1. layered hexagonal ZnO doped with 25 cat% Be, held flat, stress-free, Zn₃₆Be₁₂O₄₈ SQS supercell, one configuration: r²SCAN+rVV10 cell volume normalised by the number of cation sites 20.63 Å3, ratio of lattice constants c/a 1.439
2. gaseous tantalum pentabromide (TaBr5), Ta atom (bonded to 5 Br), free gas-phase molecule: r²SCAN+rVV10 shortest Ta-Br bond distance 2.42 Å, distance from Ta to its farthest bonded Br neighbor 2.48 Å
3. rocksalt-structured GaN with 33.3% of its cation sites taken by Zn and 16.7% by Ta, stress-free, Ga₂₄Zn₁₆Ta₈N₄₈ SQS supercell, one configuration: r²SCAN+rVV10 (remark: this method missed its lab check) energy above the wurtzite phase 459.3 meV per formula unit
4. charge-compensated Eu-doped tetragonal Hf₀.₅Zr₀.₅O₂ (P42/nmc) with Eu on 18.8% of cation sites and vacancies on 4.69% of O sites, stress-free, Hf₁₃Zr₁₃Eu₆O₆₁ SQS supercell, one configuration: DFT (PBEsol) (remark: not checked against measurements; the tetragonal cell is distorted, and is tetragonal only on average; nearer to cubic than to tetragonal) ⟨ε∞⟩ 5.18
5. gaseous Al(Me-amd), name: (N,N'-dimethylacetamidinato)aluminium: ωB97M-V//ωB97X-D3(BJ) (remark: the ion is at best metastable) C 2p character of the excess-electron orbital in the relaxed anion 36 %, Al 3p character of the excess-electron orbital in the relaxed anion 30 %, N 2p character of the excess-electron orbital in the relaxed anion 16 %, H 1s character of the excess-electron orbital in the relaxed anion 8 %, residual weight of the relaxed anion's extra-electron orbital after projecting out the occupied free-atom shells 6 %, r.m.s. radius of the attached electron's orbital in the geometry-optimised anion 2.4 Å
6. 2H-molybdenum(IV) telluride, Cl_Te center: DD-RSH-CAM (remark: a further charge may be stable; this method missed its lab check) maximum stable charge state, q_max 1 e, lowest stable charge state 0.00 e
7. beta-Si3N4 [P63/m], Sb on N's site, on the N site with 3 Si neighbours at a mean 1.74 Å, net spin 0 μB at charge -2 and 1 μB at charge -3: HSE06 hybrid DFT (remark: it has rearranged away from the named sites; one charge is never the lowest (negative U)) (-3/-2) charge transition level above the VBM 5.23 eV, (-3/-2) charge transition level below the CBM 0.54 eV
8. gaseous Cu(C7H10F6NO2)2 (C7H10F6NO2 has SMILES COCCNCC([O-])(C(F)(F)F)C(F)(F)F), from the crystal with space group P-1, 3 formula units per primitive cell: rev-vdW-DF2 μ 5.16 D, lowest vibrational frequency in the harmonic approximation 20 cm⁻¹, average Cu–O bond length 1.919 Å, average Cu–N bond length 2.019 Å